Pd4CuIn3 (#123), on the lattice of Pd4CuAl3 | r²SCAN | electron-phonon resistivity at 300 K: 4 μΩ cm